Simulation summary

According to RPBE ΔSCF on r2SCAN+rVV10 geometries, an N atom (bonded to 3 Ru of the surface) of adsorbed atomic N on Ru(0001), with a full layer of H in fcc hollows (coverage 0.99 per nm²) (remark: not checked against measurements; at best metastable, as a reacted form is lower; a bond of the surface opens) has a core-level N 1s binding-energy shift (relative to N bonded to 3 H in gaseous NH3, after adding the adsorbate-free surface's work function) of -4.08 eV. At the r2SCAN ΔSCF level, an N atom (bonded to 6 Ta at 2.17 to 2.30 Å; 3.1 Å from the defect's centre; 2.2 Å into the electrode from the electrode's outer plane) at an N vacancy (4.4 Å into the electrode from the electrode's outer plane) in a stack of amorphous HfO2 capacitor with TaN(001) electrodes and 4.8 excess O atoms per nm² (remark: atoms' shifts narrowly missed their lab check; one small model of the interface; the stack has a lower, rebuilt form) shows a core-level N 1s binding-energy shift (relative to the same atom without the defect) of -0.17 eV. At the r2SCAN ΔSCF level, B on Al's site next to interstitial H in wurtzite AlN (P63mc) (charge -1, atom: N with 1 B at 1.63 Å and 3 Al at 1.90 to 1.92 Å, 1.6 Å from the defect) (remark: such values missed their lab check) shows a core-level N 1s binding-energy shift (relative to the perfect crystal) of -0.28 eV, an initial-state part of the N 1s shift (relative to the perfect crystal) of -0.20 eV and a final-state (screening) part of the N 1s shift (relative to the perfect crystal) of -0.08 eV. At the HSE06 ΔSCF on r2SCAN+rVV10 geometries level, an N atom (in C11H24N3Zr; bonded to 2 C and Zr; accepting an H bond from O; one of 2 alike) of reacted ZrCp(NMe2)3 (turned into C11H24N3Zr (with H from the slab, on O)) on SiO2(101) (α-cristobalite, single SiOH: 4.9 nm⁻²) (adsorbed at a surface density of 0.61 × 10¹⁴ per cm²) (remark: not checked against measurements; other products may be lower) shows a core-level N 1s binding-energy shift (relative to N bonded to 2 C and Zr in gaseous ZrCp(NMe2)3) of 0.20 eV. At the PBEsol ΔSCF on r2SCAN geometries level, S on N's site in BN (F-43m) (charge +1, atom: N with 4 B at 1.53 to 1.58 Å, 2.6 Å from the defect) (remark: such values missed their lab check) shows a core-level N 1s binding-energy shift (relative to the perfect crystal) of 0.78 eV. At the PBEsol ΔSCF on r2SCAN+rVV10 geometries level, an N atom (bonded to 2 H and N, and to Si of the surface) of intact adsorbed N2H4 on Si(100)-(2×1), with one F on each dimer atom (coverage 0.85 per nm²) (remark: not checked against measurements) shows a core-level N 1s binding-energy shift (relative to N bonded to 2 H and N in gaseous N2H4) of 1.12 eV. According to PBEsol ΔSCF on r2SCAN+rVV10 geometries, an N atom (bonded to 3 H, and to Mo of the surface) of intact adsorbed NH3 on clean Mo(110) (adsorbed at a surface density of 0.89 × 10¹⁴ per cm²) (remark: not checked against measurements) has a core-level N 1s binding-energy shift (relative to N bonded to 3 H in gaseous NH3, after adding the adsorbate-free surface's work function) of -0.72 eV. At the PBEsol ΔSCF on r2SCAN geometries level, the point defect Os_{Si} in β-silicon nitride (charge 0, atom: N with 2 Si at 1.71 to 1.73 Å and 1 Os at 1.86 Å, 1.9 Å from the defect) (remark: such values missed their lab check) shows a core-level N 1s binding-energy shift (relative to the same site in the perfect crystal) of 0.26 eV and a core-level N 1s binding-energy shift (relative to the mean over N's sites in the perfect crystal) of -0.03 eV.